Simulation summary

hydroxylated (101) face of α-cristobalite SiO2 with 4.9 OH nm⁻² present as single silanols, band of the O-H stretch of OH bonded to Zr (the 3rd highest in wavenumber of 3 such; one mode per cell) at the reacting site before the step Zr-O-H* + HfCl4 → Zr-O-HfCl3* + HCl (earlier: ZrCl4 binds at O-H and loses Cl as HCl, then H2O replaces the grafted group's Cl with OH, releasing HCl (three times)), 1.6 nm² cell / r2SCAN+rVV10 / d_avg of the bonds involved in the stretching mode: 0.963 Å / Cartesian IFC between the bonded atoms in the bond direction: 49.4 eV/Å²
Si(100)-(2×1) surface made up of H–Si–Si–NH2 dimers with all NH2 groups on one side of the row, band of the Si-N stretch of NH2 bonded to Si (3 modes per cell) at the reacting site before the step N-H* + SiMe3(NMe2) → N-SiMe3* + HNMe2, 1.2 nm² cell / rev-vdW-DF2 / d_avg of the bonds involved in the stretching mode: 1.758 Å